Simulation summary

## α-Al₂O₃ [#167], C at the Al position adjacent to Hf at the Al position, charge +2, C3 symmetry
HSE06 at r2SCAN's lattice results
average C–O bond length over 3 bonds to the defect C: 1.291 angstrom